First-principles data

[r2SCAN+rVV10] V5Se8 (C2/m): calculated density = 5.69 g/cm^3, E_compound − E_competing phases = -18 meV per atom, E_coh = 4.55 eV per atom, DOS at EF = 0.06 per eV per atom
[r2SCAN+rVV10] HgAg2SiTeSe3 (Cm), neutral vacant Ag site, Ag-rich: E_form = 0.1 eV
[HSE06 hybrid DFT] Li2ZrO3 (C2/c): theoretical direct gap Eg^dir = 5.98 eV
[r2SCAN meta-GGA] M'-YTaO4 (P2/c): calculated density = 7.52 g/cm^3, E_compound − E_competing phases = -65 meV per atom, E_coh = 7.44 eV per atom [lab value: YTaO4 (M' monoclinic, P2/c): density 7.55 g/cm³ (lightly doped phosphor)]